crystal & case & functional & remark & P contribution to the conduction band minimum [%] & CBM exchange splitting ΔE_ex (minority − majority) [eV] \\
\hline
hexagonal 2H-MoSe2 (P63/mmc) with Se sites 1% occupied by P (3.2×10²⁰ dopants/cm³) & layered bulk, neutral dopants in a periodic supercell, undoped r2SCAN+rVV10 lattice parameters, without SOC & LAK on r²SCAN+rVV10 geometries & not checked against measurements & 0.1 & 0.002 \\